Calculated properties

Crystal & Case & Theory & Remark & Result \\
\hline
Al(CH3)2Cl* dissociation to Al(CH3)Cl* and CH3* on Al–Ni-terminated NiAl(110) with an adlayer of 12.8 Al atoms nm⁻² & surface cell area 0.94 nm² & harmonic transition-state theory on r²SCAN+rVV10//rev-vdW-DF2 & the same calculation in rev-vdW-DF2 missed its lab check on clean surfaces' barriers; may be too fast, as any rise to the separated fragments isn't counted & log10 of the forward rate constant in s⁻¹ at 200 °C 10.7; log10 of the forward rate constant in s⁻¹ at 300 °C 11.0; log10 of the forward rate constant in s⁻¹ at 400 °C 11.2; log₁₀ of the surface reaction probability per collision from the gas phase at 300 °C 0.0 \\
a shorted capacitor of wurtzite AlN (0001) between W(110) electrodes & 10 cation planes thick, bcc W strained to fit the film, abrupt single-domain model, planes counted from the interface that the polarization points away from & r²SCAN+rVV10 & not checked against measurements & out-of-plane component of the cation–anion relative polar displacement for cation layer 1 0.60 angstrom; out-of-plane component of the cation–anion relative polar displacement for cation layer 2 0.59 angstrom; out-of-plane component of the cation–anion relative polar displacement for cation layer 3 0.60 angstrom; out-of-plane component of the cation–anion relative polar displacement for cation layer 4 0.60 angstrom; out-of-plane component of the cation–anion relative polar displacement for cation layer 5 0.60 angstrom; out-of-plane component of the cation–anion relative polar displacement for cation layer 6 0.60 angstrom \\
amorphous HfO2 with 6.7 OH per nm² & surface Hf atom (bonded to 6 O, and to I of the adsorbate; 3.1 Å below the adsorbate-free surface's top heavy atom) beside intact adsorbed HfI4, coverage 0.84 per nm² & HSE06 ΔSCF on r²SCAN+rVV10 geometries & its lab check passed, but had no case like this; one small patch, and a learned potential made the glass; its calibration, in a metal, may not carry over; less sure for a transition metal in a compound & Hf 4f7/2 core ionization energy (relative to the vacuum level of the surface with no adsorbate, calibrated using one experimental peak) 20.93 eV \\
(101)-oriented α-cristobalite SiO2 with a single-silanol surface concentration of 4.9 × 10¹⁴ cm⁻² & N atom (in C9H22N3, which has no bond to the surface; bonded to H and 2 C; donating an H bond to O) of reacted N,N'-diisopropyl-N'',N''-dimethylguanidine (turned into C9H22N3 (with H from the slab, with no bond to the surface)), surface coverage 0.61 nm⁻² & r²SCAN on r²SCAN+rVV10 geometries & other products may be lower & Bader effective charge of nitrogen in the ground state -1.36 e; QTAIM charge of N in the presence of the core hole, including the hole's charge -1.25 e; adsorbate's uptake of Bader electrons in response to core ionisation (overstates the charge transfer) 0.10 \\
gaseous SnMeCl & name: chloro(methyl)tin & ωB97X-D3(BJ) & - & zero-point energy EZP 0.981 eV; lowest harmonic frequency 57 cm-1; maximum harmonic vibrational wavenumber 3153 cm-1 \\
T-phase (P42/nmc) ZrO2 (001) film with 8 layers of metal ions and vacuum on both sides & indexing cell: 3.6 × 3.6 × 5.2 Å, in-plane lattice: relaxed, reference area: as cut, surfaces: bare & r²SCAN+rVV10 & not checked against measurements; the film left that phase as it relaxed, and what it became depends on the search; the k-mesh can miss a band edge & E_vac − E_VBM averaged over both surfaces 8.26 eV; electron affinity referenced to the mean vacuum level of the two surfaces 3.88 eV; calculated bandgap (counting any surface states) 4.38 eV \\
the gas-phase dissociative ionization e⁻ + GaOI → GaO + I⁺ + 2 e⁻ & - & ωB97M-V//ωB97X-D3(BJ) & not checked against measurements & thermodynamic threshold (T = 0 K) 12.69 eV \\
N_O in the Pt(111)–m-HfO2(010)–Pt(111) capacitor stack & interface 1, 1.3 Å from the electrode's outermost plane, site bonded to 2 Hf and 1 Pt, 9.4×10¹³ /cm² & HSE06 & one site in one model; the defect moves or rebonds away from this site; run without spin & ΔN_Bader of the electrode due to the defect (positive for electrons gained) -0.01; nitrogen Bader charge -1.00 e \\
hydrogenated amorphous silicon carbide (a-SiC:H, 42 at.% H, Si40C44H60 cell) & reaction Si-Si + NH3 → Si-NH2 + H-Si of one molecule with one Si-Si bond, at one 2.39 Å bond picked for a low product, with the attacked Si bonded to 1 H, 2 C and 1 Si, and the leaving Si to 2 C and 2 Si at angles of 95°, 115° and 130° to the bond & r²SCAN+rVV10 & this method missed its lab check on reaction energies; the glass is a bond-switching model & Gibbs free energy of reaction at 25 °C with each gas at 1 bar 0.08 eV; Gibbs free energy of reaction at 400 °C with each gas at 1 bar 0.68 eV; Gibbs free energy of reaction at 900 °C with each gas at 1 bar 1.42 eV \\
the reaction Ru(EtCp)2* → Ru(cyclo[C(CHCH3)CHCHCHCH])(EtCp)* + H* on Ru(0001) precovered with 0.6 (EtCp) per nm² & 1.59 nm² cell & r²SCAN+rVV10//rev-vdW-DF2 & the same calculation in rev-vdW-DF2 missed its lab check on clean surfaces' barriers & activation energy from the adsorbed reactant 0.44 eV; transition-state energy relative to that on the clean surface, both referenced to the gas phase 0.32 eV \\
monoclinic ZrO2 (P21/c) with 3.12% of its metal sites occupied by Si and 3.12% of its O sites empty, the vacancies being uncompensated & cell and ions relaxed to zero stress, single Zr31SiO62 SQS cell & PBEsol & not checked against measurements & mean static dielectric constant at fixed strain 21.3; average high-frequency dielectric constant ε∞ 5.84; lowest principal low-frequency permittivity at constant strain, electronic plus ionic 18.3; intermediate principal static dielectric constant (strain-clamped) 21.4; largest principal low-frequency dielectric constant, clamped (fixed strain) 24.3 \\
pristine molybdenum (110) substrate & N atom (in N2; bonded to N, and to 3 Mo of the surface; one of 2 alike) of reacted N2O (split into N2 (on Mo) and O (on Mo)), surface coverage 0.89 nm⁻² & r²SCAN ΔSCF on r²SCAN+rVV10 geometries & other products may be lower & nitrogen 1s electron binding energy below the Fermi level after calibration against a single experimental peak 398.29 eV \\